DFT results

N(CH3)2* → CH3NCH2* + H* on Ni/Si-terminated NiSi(111) by harmonic transition-state theory on rev-vdW-DF2 (remark: this method missed its lab check on barriers) -> log10 of the forward rate constant in s⁻¹ (200 °C) 3.7, log10 of the forward rate constant in s⁻¹ (300 °C) 5.2, log10 of the forward rate constant in s⁻¹ (400 °C) 6.2, log10 of the backward rate constant in s⁻¹ (300 °C, per site at unit coverages) 1.0
surface reaction CH3C(O)2CHC(CH2)O_ads → CH3C(O)2CHC(CH)O_ads + H_ads on single-crystal Mo(110) by harmonic transition-state theory on r2SCAN+rVV10//rev-vdW-DF2 (remark: the same calculation in rev-vdW-DF2 missed its lab check on barriers) -> log10 of the forward rate constant in s⁻¹ (200 °C) 6.2, log10 of the forward rate constant in s⁻¹ (300 °C) 7.4, log10 of the forward rate constant in s⁻¹ (400 °C) 8.3, log10 of the backward rate constant in s⁻¹ (300 °C, per site at unit coverages) 4.2